Task: estimate the r2SCAN result for HfSi2O6 (C2/c, monoclinic).
Answer: κ_lat along the a axis at 300 K from the phonon Boltzmann equation in r2SCAN 9.17 W/mK, b-axis lattice thermal conductivity at 300 K from the Boltzmann transport equation with r2SCAN 9.34 W/mK, c-axis κ_lat at 300 K from first-principles Boltzmann transport (r²SCAN) 13.51 W/mK, phonon MFP at 50% of cumulative κL at 300 K from the Boltzmann transport equation with r2SCAN 43.7 nm, κL (avg., isotopically pure, 300 K, r2SCAN-BTE) 10.48 W/mK and proportion of heat-carrying phonon scattering due to four-phonon interactions in an r2SCAN BTE calculation at 300 K 14.0 %

Q: What does r²SCAN+rVV10 give for Tl2PdAs4Se6S2 (P-1, triclinic)?
A: The κ_lat along the a axis at 300 K from the phonon Boltzmann equation in r2SCAN is 0.45 W/mK, the b-axis lattice thermal conductivity at 300 K from the Boltzmann transport equation with r2SCAN is 0.30 W/mK, the c-axis κ_lat at 300 K from first-principles Boltzmann transport (r²SCAN) is 0.22 W/mK, the phonon MFP at 50% of cumulative κL at 300 K from the Boltzmann transport equation with r2SCAN is 4.8 nm, the κL (avg., isotopically pure, 300 K, r2SCAN-BTE) is 0.33 W/mK and the proportion of heat-carrying phonon scattering due to four-phonon interactions in an r2SCAN BTE calculation at 300 K is 24.7 %.

Q: What does r2SCAN give for GeSi3O8 (P3221)?
A: The κ_lat along the a axis at 300 K from the phonon Boltzmann equation in r2SCAN is 3.25 W/mK, the b-axis lattice thermal conductivity at 300 K from the Boltzmann transport equation with r2SCAN is 3.25 W/mK, the c-axis κ_lat at 300 K from first-principles Boltzmann transport (r²SCAN) is 7.43 W/mK, the phonon MFP at 50% of cumulative κL at 300 K from the Boltzmann transport equation with r2SCAN is 38.4 nm, the κL (avg., isotopically pure, 300 K, r2SCAN-BTE) is 4.71 W/mK and the proportion of heat-carrying phonon scattering due to four-phonon interactions in an r2SCAN BTE calculation at 300 K is 28.8 %.

Q: What does r2SCAN give for BeAl2SiO6 (P21/c)?
A: The κ_lat along the a axis at 300 K from the phonon Boltzmann equation in r2SCAN is 22.53 W/mK, the b-axis lattice thermal conductivity at 300 K from the Boltzmann transport equation with r2SCAN is 24.16 W/mK, the c-axis κ_lat at 300 K from first-principles Boltzmann transport (r²SCAN) is 31.45 W/mK, the phonon MFP at 50% of cumulative κL at 300 K from the Boltzmann transport equation with r2SCAN is 81.4 nm, the κL (avg., isotopically pure, 300 K, r2SCAN-BTE) is 26.50 W/mK and the proportion of heat-carrying phonon scattering due to four-phonon interactions in an r2SCAN BTE calculation at 300 K is 2.7 %.

Task: estimate the r²SCAN+rVV10 result for Ba2LaAg5Se6 (C2/m).
Answer: κ_lat along the a axis at 300 K from the phonon Boltzmann equation in r2SCAN 0.53 W/mK, b-axis lattice thermal conductivity at 300 K from the Boltzmann transport equation with r2SCAN 0.62 W/mK, c-axis κ_lat at 300 K from first-principles Boltzmann transport (r²SCAN) 0.54 W/mK, phonon MFP at 50% of cumulative κL at 300 K from the Boltzmann transport equation with r2SCAN 10.1 nm, κL (avg., isotopically pure, 300 K, r2SCAN-BTE) 0.57 W/mK and proportion of heat-carrying phonon scattering due to four-phonon interactions in an r2SCAN BTE calculation at 300 K 23.2 %

Q: What does r2SCAN give for Sc3GaO6 (R-3, rhombohedral)?
A: The κ_lat along the a axis at 300 K from the phonon Boltzmann equation in r2SCAN is 13.08 W/mK, the b-axis lattice thermal conductivity at 300 K from the Boltzmann transport equation with r2SCAN is 13.08 W/mK, the c-axis κ_lat at 300 K from first-principles Boltzmann transport (r²SCAN) is 12.03 W/mK, the phonon MFP at 50% of cumulative κL at 300 K from the Boltzmann transport equation with r2SCAN is 63.5 nm, the κL (avg., isotopically pure, 300 K, r2SCAN-BTE) is 12.76 W/mK and the proportion of heat-carrying phonon scattering due to four-phonon interactions in an r2SCAN BTE calculation at 300 K is 2.4 %.

Q: What does r2SCAN give for InAlO3 (Pnma, orthorhombic)?
A: The κ_lat along the a axis at 300 K from the phonon Boltzmann equation in r2SCAN is 10.26 W/mK, the b-axis lattice thermal conductivity at 300 K from the Boltzmann transport equation with r2SCAN is 21.19 W/mK, the c-axis κ_lat at 300 K from first-principles Boltzmann transport (r²SCAN) is 12.67 W/mK, the phonon MFP at 50% of cumulative κL at 300 K from the Boltzmann transport equation with r2SCAN is 107.2 nm, the κL (avg., isotopically pure, 300 K, r2SCAN-BTE) is 14.73 W/mK and the proportion of heat-carrying phonon scattering due to four-phonon interactions in an r2SCAN BTE calculation at 300 K is 3.3 %.

Task: estimate the r2SCAN result for Mg2SeS (R-3m).
Answer: κ_lat along the a axis at 300 K from the phonon Boltzmann equation in r2SCAN 5.40 W/mK, b-axis lattice thermal conductivity at 300 K from the Boltzmann transport equation with r2SCAN 5.40 W/mK, c-axis κ_lat at 300 K from first-principles Boltzmann transport (r²SCAN) 5.33 W/mK, phonon MFP at 50% of cumulative κL at 300 K from the Boltzmann transport equation with r2SCAN 14.2 nm, κL (avg., isotopically pure, 300 K, r2SCAN-BTE) 5.54 W/mK and proportion of heat-carrying phonon scattering due to four-phonon interactions in an r2SCAN BTE calculation at 300 K 11.8 %